DFT results

When Co1 Pt1 W1 (space group Imm2, orthorhombic) is calculated with HSE06, the computed band gap is 0.00 eV.
When Ba2 O6 Pb1 Pt2 Sr1 (space group Cm, monoclinic) ((010) in-plane biaxial strain of +0.8%) is calculated with PBEsol, the min. optical phonon freq. at Γ (imag. as negative) is 32.56 cm^-1.